Formula; Symmetry; System; Theory; Remark; Density of states within about 0.2 eV of the Fermi level [states/eV per atom]
CaPd4In2; P42/mnm; (100) slab, 7.8 Å thin film; hybrid DFT (HSE06); doubtful; 0.398